DFT results

| compound | space group | case | theory | remark | result |
|---|---|---|---|---|---|
| FeCo3Pd3 | R3m | - | DFT-PBEsol | - | V/N 12.6 A^3/atom |
| Pt3 Re1 S8 | C2/m | - | SOGGA | - | average DOS within approximately ±0.4 eV of the Fermi level 0.365 states/eV per atom |
| Mg2 O8 Sb2 Sr1 | P-3 | - | DFT-PBEsol | - | elastic modulus C$_{33}$ 92.33 GPa; elastic modulus C$_{44}$ 10.46 GPa; polycrystalline Poisson's ratio ν (Hill average) 0.389; polycrystalline P-wave velocity 4.908 km s⁻¹; transverse wave speed c$_T$ in a polycrystalline solid 2.093 km s⁻¹; Debye temperature from elastic wave velocities 272.5 K |
| As1 B1 Mn1 O1 | Pmc2$_1$ | at 6 GPa | DFT-HSE06 | - | calculated bandgap energy 0.00 eV |
| LiNaBi2Te4 | P2/m | - | DFT (LDA) | - | calculated bandgap energy 1.04 eV |
| Co2Pd3Ni3 | Pm | - | EAM (force field) | - | G$_{VRH}$ 51.86 GPa; Hill-averaged Young's modulus 140.5 GPa; polycrystalline Poisson's ratio ν (Hill average) 0.355; polycrystalline P-wave velocity 4.786 km s⁻¹; transverse wave speed c$_T$ in a polycrystalline solid 2.270 km s⁻¹; Debye temperature from elastic wave velocities 326.4 K |
| Li2 Mn1 Si1 Te4 | I-42m | - | DFT-PBEsol | doubtful | hole effective mass (harmonic mean over directions) 0.379 m0 |
| In1 Pd6 V1 | P4/mmm | at 5 GPa | TM | - | average DOS within approximately ±0.2 eV of the Fermi level 0.588 states/eV per atom; spin polarization near E$_F$ 40.96 %; largest single-site spin moment (m$_{max}$) 0.842 μ_B |
| CdSn3Zn2O6 | Cmm2 | - | r²SCAN+rVV10 | doubtful: two programs disagree under rev-vdW-DF2 | lattice constant c 4.493 Å |
| C4H6N4O3S2 | P-1 | -1.5% biaxial strain in the (100) plane | HSE06+D3(BJ) | - | calculated bandgap energy 4.43 eV |
| Bi2 Hf6 Sn1 | P-62m | [0001] axis strained uniaxially by -3% | DFT-PBEsol | - | V/N 22.1 A^3/atom |
| Cd4 S5 Zn1 | I-4m2 | -2.4% isotropic strain within the (001) plane | BEEF-vdW | doubtful | 589 nm extinction coefficient 0.272 |
| C3 Si2 Ti1 | Cmc2$_1$ | - | DFT-r2SCAN | - | electron effective mass m* 1.35 m0 |
| Sn1 Ti3 | Pm-3m | -1.6% isotropic strain within the (001) plane | DFT (LDA) | doubtful: the average over energy may be far from the value at the Fermi level itself, and can even change the other way | average DOS within approximately ±0.2 eV of the Fermi level 1.386 states/eV per atom |
| Ni3 Ru1 Y4 | P4/mmm | - | DFT-HSE06 | - | average DOS within approximately ±0.4 eV of the Fermi level 0.444 states/eV per atom |
| Ba2 Fe1 O6 Sr1 | Fm-3m | - | revTPSS | - | magnetization M 0.40 μB/atom |
| Au1 Ga3 Ge2 Sc3 | P-62m | - | DFT-HSE06 | - | lowest q = 0 optical phonon frequency ν$_{opt}$ (minus sign if imaginary) 22.02 1/cm |
| Nb1 W1 | Amm2 | [001] axis strained uniaxially by +1.6% | rSCAN | - | average DOS within approximately ±0.2 eV of the Fermi level 0.619 states/eV per atom |
| Fe3 Pd5 Pt2 | P4/mmm | - | MN15-L | doubtful | average DOS within approximately ±0.2 eV of the Fermi level 0.626 states/eV per atom |
| Ge12 Mg1 | - | atomically thin sheet | DFT-PBEsol | - | ΔH$_f$ 0.60 eV per atom |
| Be4 Te5 Zn1 | I-4m2 | - | DFT-HSE06 | - | cell parameter a 4.044 Å; lattice constant c 28.83 Å; D$_{calc}$ 5.209 g/cc; mean distance to the closest neighbouring atom 2.466 Å |
| O6 Te1 W1 | Cmmm | +0.8% isotropic strain within the (100) plane | DFT-r2SCAN | doubtful | hole effective mass (harmonic mean over directions) 1.667 m0 |
| Al1 Rh2 Ta1 | P4/mmm | - | DFT-PBEsol | - | average DOS within approximately ±0.2 eV of the Fermi level 0.499 states/eV per atom; mean Fermi velocity ⟨v$_F$⟩ 5.968 10⁵ m/s; G$_{VRH}$ 117.4 GPa; Hill-averaged Young's modulus 302.5 GPa; elastic modulus C$_{11}$ 411.9 GPa; elastic modulus C$_{12}$ 129.2 GPa |
| Hg1 Mg1 Te2 | Pmn2$_1$ | [010] axis strained uniaxially by +1.5% | DFT-r2SCAN | - | electron effective mass m* 0.11 m0 |